DFT results

Compound	Symmetry	Case	Theory	Remark	Ionization energy [eV]
TlBiTe2	R-3m, rhombohedral	(10-11)-oriented surface, top layer half a plane of Bi, then Te, from the bulk band edges	r²SCAN+rVV10	-	4.41
Ag2MgSiS4	I-4, tetragonal	(112)-oriented surface, top layer S, then Ag2MgSi, from the bulk band edges	DFT-HSE06	-	7.51
huntite-type SmFe3(BO3)4	-	(10-11)-oriented surface, top layer O, then O and Fe, from the bulk band edges	DFT-HSE06	4f levels left out	8.27
tetragonal Ru2Ge3	-	(102)-oriented surface, top layer Ge, then Ge and Ge, from the bulk band edges	DFT-HSE06	-	4.40
Ca6MnN5	P63/mcm, hexagonal	(10-11)-oriented surface, top layer N, then Ca and MnN, from the bulk band edges	DFT-r2SCAN	-	2.71
BiIn2GaS6	P21/m, monoclinic	(10-1)-oriented surface, top layer S (out of InS), then In (out of InS) and S, from the bulk band edges	DFT-HSE06	-	6.77
rutile MgF2	P42/mnm, tetragonal	(101)-oriented surface, top layer F, then Mg, from the bulk band edges	DFT-HSE06	-	10.54
ordered Ba0.5Sr0.25Ca0.25Se	P2/m, monoclinic	(20-1)-oriented surface, top layer half a plane of Ba, then Se, from the bulk band edges	r²SCAN+rVV10	-	3.86
MgBeSn2As4	I-4, tetragonal	(110)-oriented surface, top layer As, then MgSn, from the bulk band edges	r²SCAN+rVV10	-	5.00
LaCrTeO6	P-31c, trigonal	(10-10)-oriented surface, top layer Cr (out of CrTe), then half a plane of O, half a plane of O, Te (out of CrTe) and La2O4, from the bulk band edges	r²SCAN+U	-	5.82
LaSc3(BO3)4	C2/c	(11-1) surface, ending in O over 2 O, from the bulk band edges	DFT-r2SCAN	-	6.87
KAlAs2O7	P-1	(1-10) surface, ending in 2 O over 2 O and Al, from the bulk band edges	DFT-HSE06	-	8.70